Simulation summary

compound	space group	method	result	measured
triclinic As<sub>5</sub>N<sub>2</sub>S<sub>8</sub>Cl<sub>5</sub>	P1, no. 1	r2SCAN+D4	ρ<sub>calc</sub> 2.69 g/cm^3	-
monoclinic LiClO<sub>4</sub>·H<sub>2</sub>O	C2, no. 5	r2SCAN+rVV10	ρ<sub>calc</sub> 1.96 g/cm^3; atomisation energy per atom 3.22 eV/atom	-
orthorhombic Cs<sub>3</sub>SrInPb<sub>3</sub>	Cmc2<sub>1</sub>, no. 36	r2SCAN meta-GGA	ρ<sub>calc</sub> 5.28 g/cm^3; energy relative to competing phases 40 meV per atom; atomisation energy per atom 2.26 eV/atom	-
ThCr2Si2-type CeNi<sub>2</sub>As<sub>2</sub>	-	r2SCAN meta-GGA	ρ<sub>calc</sub> 8.08 g/cm^3; energy relative to competing phases 31 meV per atom; atomisation energy per atom 4.67 eV/atom; DOS at the Fermi level 0.39 per eV per atom	-
orthorhombic ZnAlPSe	Pbam, no. 55	r2SCAN meta-GGA	ρ<sub>calc</sub> 3.82 g/cm^3; energy relative to competing phases 60 meV per atom; atomisation energy per atom 3.48 eV/atom	-
NpFeB4	Pbam	r2SCAN meta-GGA	ρ<sub>calc</sub> 9.57 g/cm^3; energy relative to competing phases -15 meV per atom; atomisation energy per atom 6.15 eV/atom; DOS at the Fermi level 0.30 per eV per atom	-
monoclinic Mn<sub>2</sub>O<sub>3</sub>(OH)	P2<sub>1</sub>, no. 4	r2SCAN+U+rVV10	ρ<sub>calc</sub> 4.78 g/cm^3; energy relative to competing phases 33 meV per atom; DOS at the Fermi level 0.15 per eV per atom	-
orthorhombic SrAg<sub>2</sub>SiS<sub>4</sub>	I222, no. 23	r2SCAN meta-GGA	ρ<sub>calc</sub> 4.34 g/cm^3; energy relative to competing phases -15 meV per atom; atomisation energy per atom 4.02 eV/atom	SrAg2SiS4 (tetragonal, I-42m): density 4.379 g/cm³ (X-ray density)
monoclinic MgGa<sub>2</sub>SiN<sub>4</sub>	Pc, no. 7	GGA-PBE	ρ<sub>calc</sub> 4.56 g/cm^3; energy relative to competing phases 26 meV per atom; atomisation energy per atom 4.82 eV/atom	-
tetragonal Sr<sub>2</sub>NiO<sub>2</sub>Cl<sub>2</sub>	I4/mmm, no. 139	r2SCAN meta-GGA	ρ<sub>calc</sub> 4.53 g/cm^3; energy relative to competing phases 12 meV per atom; atomisation energy per atom 4.79 eV/atom	-
TbHO	Pnma	r2SCAN meta-GGA	ρ<sub>calc</sub> 7.67 g/cm^3; energy relative to competing phases -32 meV per atom	-
Mg2CrPt3	P4/mmm	r2SCAN meta-GGA	ρ<sub>calc</sub> 12.52 g/cm^3; atomisation energy per atom 4.71 eV/atom; DOS at the Fermi level 0.55 per eV per atom	-
rhombohedral Ta<sub>5</sub>C<sub>4</sub>S	R-3m, no. 166	r2SCAN+rVV10	ρ<sub>calc</sub> 12.98 g/cm^3; atomisation energy per atom 8.36 eV/atom; DOS at the Fermi level 0.37 per eV per atom	-
LiCuO	I4/mmm	r2SCAN meta-GGA	ρ<sub>calc</sub> 4.27 g/cm^3; atomisation energy per atom 4.07 eV/atom	-
MgBe(SO4)2	C2	r2SCAN meta-GGA	ρ<sub>calc</sub> 2.30 g/cm^3; energy relative to competing phases 41 meV per atom; atomisation energy per atom 4.86 eV/atom	-
cubic Ni<sub>7</sub>O<sub>8</sub>	P4<sub>3</sub>32, no. 212	r2SCAN+U	ρ<sub>calc</sub> 6.29 g/cm^3; energy relative to competing phases 59 meV per atom; DOS at the Fermi level 0.38 per eV per atom	-